Calculated properties

Ge3Si3N8 (Cc) by SevenNet-0 (machine-learned potential) → shear modulus (Hill average) 98.45 GPa, Young's modulus (Hill average) 250.2 GPa